* Hf2AlC MAX phase: DFT (PBEsol) incompressibility 144 GPa